Al2Zr6P (#157), neutral Zr on the Al site, 54-atom supercell
functional: HSE06
DOS within ~0.4 eV of E_F: 0.598 states/eV per atom

ZnAg2Ca3 (#123), (110) face, slab thickness = 5.1 Å
functional: MACE-MPA-0 (machine-learned potential)
surface energy: 0.52 J m-2

L12 Pd3V, Pt replacing Pd, 1-in-24 replacement
functional: r²SCAN+rVV10
remark: doubtful
net spin magnetic moment per cell: 10.76 μB

Al3CuCo3Ag (#99)
functional: AM05
DOS within ~0.4 eV of E_F: 0.772 states/eV per atom
spin polarisation of the electronic states near the Fermi level: -52.76 %
maximum site-projected spin moment: 1.636 μB

CoPtCu (I4mm), (100) surface, 4.0 Å film
functional: PET-OMat-S (machine-learned potential)
surface energy: 1.94 J m-2

NbPt3Al2 (P4/mmm)
functional: LDA
DOS within ~0.2 eV of E_F: 0.503 states/eV per atom

CrAg2O2 (#164), (10-10) face, slab thickness = 7.6 Å
functional: HSE12s
calculated energy gap: 0.00 eV

B20 CoSi, Au replacing Si, 1-in-16 replacement
functional: r²SCAN
a-axis length: 4.429 Å
average distance from the dopant site to its 13 nearest neighbors: 2.620 Å
volumetric strain based on volume per atom: 3.160 %